DFT results

| crystal | space group | system | functional | result |
|---|---|---|---|---|
| TaWSe₂Te₂ | No. 156 | +1% (0001) biaxial strain | DFT-r2SCAN | density of states within about 0.2 eV of the Fermi level 0.479 states/eV per atom |
| MgSn₂ZnTe₄ | No. 12 | - | DFT-r2SCAN | density of states within about 0.2 eV of the Fermi level 0.154 states/eV per atom |
| Hf₅Ni | No. 123 | - | DFT (LDA) | density of states within about 0.2 eV of the Fermi level 1.044 states/eV per atom |
| ZrIn₂ | No. 70 | - | DFT-PBEsol | density of states within about 0.2 eV of the Fermi level 1.069 states/eV per atom; Drude plasma energy (mean over directions) 3.740 eV; resistivity times mean free path, ρλ (mean over directions) 13.35 10⁻¹⁶ Ω m² |
| Ta₃TiCN₃ | No. 99 | - | DFT (LDA) | density of states within about 0.2 eV of the Fermi level 0.397 states/eV per atom |
| W2MoGeC4 | P3m1 | -1% biaxial strain in the (11-20) plane | HSE03 | density of states within about 0.2 eV of the Fermi level 0.368 states/eV per atom; energy relative to the unstrained cell 2.714 meV/atom; mean in-plane stress, positive in tension -3.749 GPa |
| PdIn₂ | No. 123 | - | DFT-r2SCAN | density of states within about 0.2 eV of the Fermi level 0.361 states/eV per atom; mean Fermi velocity 10.32 10⁵ m/s; Drude plasma energy (mean over directions) 7.013 eV; Drude plasma energy (in the basal plane) 6.761 eV; Drude plasma energy (along c) 7.491 eV; resistivity times mean free path, ρλ (mean over directions) 10.82 10⁻¹⁶ Ω m² |
| Y₂IrAuC | No. 123 | - | DFT (LDA) | density of states within about 0.2 eV of the Fermi level 0.316 states/eV per atom |
| indium(II) telluride (InTe) | No. 225 | shear strain of +3% between the [001] and [110] directions | SCAN | density of states within about 0.2 eV of the Fermi level 0.467 states/eV per atom; mean Fermi velocity 9.890 10⁵ m/s |
| HfNbCN | No. 109 | - | mBEEF | density of states within about 0.2 eV of the Fermi level 0.268 states/eV per atom |
| Zr₂GaSb₃ | No. 115 | shear strain of +2.4% between the [100] and [001] directions | r2SCAN-L | density of states within about 0.2 eV of the Fermi level 0.368 states/eV per atom; energy relative to the unstrained cell 2.131 meV/atom; shear stress 1.263 GPa |
| Mg₂ScPd₂ | No. 12 | - | WC | density of states within about 0.2 eV of the Fermi level 0.484 states/eV per atom |
| TiNb2WN4 | Pmm2 | - | DFT-PBEsol | density of states within about 0.2 eV of the Fermi level 0.204 states/eV per atom; shear modulus (Hill average) 215.2 GPa; Young's modulus (Hill average) 534.8 GPa; Poisson's ratio (Hill average) 0.242; longitudinal speed of sound in a polycrystal 8.020 km/s; transverse speed of sound in a polycrystal 4.678 km/s |
| Ta₅Rh | No. 65 | - | r2SCAN+SOC | density of states within about 0.2 eV of the Fermi level 0.712 states/eV per atom |
| Sc₂Ru₂Al | No. 71 | - | DFT (LDA) | density of states within about 0.2 eV of the Fermi level 0.690 states/eV per atom |
| GeSi6C | P3m1 | +0.5% biaxial strain in the (0001) plane | DFT-HSE06 | density of states within about 0.2 eV of the Fermi level 0.028 states/eV per atom; energy relative to the unstrained cell 0.652 meV/atom; mean in-plane stress, positive in tension 1.161 GPa |